Simulation summary

We ran r2SCAN on an In atom (bonded to 5 O; 2.95 Å from the defect) at an O vacancy holding one H (charge +1; as H on metal; the missing O was bonded to 4 In; nearest metals In at 2.0 Å, In at 2.1 Å, In at 2.2 Å, In at 2.9 Å and In at 3.5 Å) in amorphous-phase In₂O₃ (remark: not checked against measurements; a learned potential made the glass; without the cell's charged background, about 0.2 eV higher per unit of positive charge; with the core hole its sign may differ) and found that its initial-state In 1s core-level binding energy shift relative to the In average in the defect-free film is 0.40 eV and its In 1s binding energy shift in the initial-state approximation, relative to the same atom without the defect is 0.09 eV.

When an In atom (bonded to 7 O; 2.36 Å from the defect) at interstitial H (charge -1; as a hydroxyl; nearest metals In at 2.1 Å, In at 2.4 Å, In at 2.4 Å, In at 2.7 Å and In at 2.8 Å) in amorphous In-Ga oxide (In:Ga = 2:1) is calculated with r2SCAN (remark: not checked against measurements; a learned potential made the glass; the structure isn't a minimum in HSE06; it may ionize in a larger cell; metals trap two of the electrons, and in HSE06 such forms are almost never as stable as charge +1; without the cell's charged background, about 0.2 eV higher per unit of positive charge; with the core hole its sign may differ), the initial-state In 1s core-level binding energy shift relative to the In average in the defect-free film is 0.08 eV and the In 1s binding energy shift in the initial-state approximation, relative to the same atom without the defect is 0.11 eV.